Computed values

Q: What does a mean-field microkinetic model on RPBE//rev-vdW-DF2 (worse than guessing on published processes) give for thermal ALD of Mo3Si on Si-terminated Mo3Si(110) using MoBr4, SiH4 and H2 in sequence (doses: 10 Pa for 2 s then 100 Pa for 10 s then 100 Pa for 10 s, with 5 s purges) (remark: this model missed its lab check; growth from the precursor alone may be false; some by-products' volatility is assumed; self-limited growth, off the film's composition; the amount may depend on the film's assumed reach)?
A: The net Mo growth per cycle (200 °C) is 8.2 atoms/nm², the net Si growth per cycle (200 °C) is 16 atoms/nm², the net Mo growth per cycle (300 °C) is 9.8 atoms/nm², the net Si growth per cycle (300 °C) is 20 atoms/nm², the net Mo growth per cycle (400 °C) is 8.7 atoms/nm² and the net Si growth per cycle (400 °C) is 17 atoms/nm².

Q: What does a mean-field microkinetic model on r²SCAN+rVV10//rev-vdW-DF2 (worse than guessing on published processes) give for thermal ALD Mo on Mo(110), pulse sequence MoI4 → HI → H2 (doses: 10 Pa for 2 s then 100 Pa for 10 s then 100 Pa for 10 s, with 5 s purges) (remark: this model missed its lab check; unlimited, CVD-like growth from an endless supply of gas)?
A: The net Mo growth per cycle (400 °C) is 1.4 atoms/nm².

Q: What does a mean-field microkinetic model on optB88-vdW//rev-vdW-DF2 (worse than guessing on published processes) give for thermal ALD of MoSi2 on Si-terminated tetragonal MoSi2(112) from Mo(N(CH3)2)4, then Si3H8 (doses: 10 Pa for 2 s then 100 Pa for 10 s, with 5 s purges) (remark: this model missed its lab check; growth from the precursor alone may be false; the model has no sink for the precursor's carbon, so any that stays limits growth; saturation is unsure, as dense layers rebuild the surface; no growth of MoSi2, with solid Si3N4 favoured; that may be false, as this functional puts deposition too far uphill)?
A: The net Mo growth per cycle (100 °C) is 0.00 atoms/nm² and the net Si growth per cycle (100 °C) is 0.00 atoms/nm².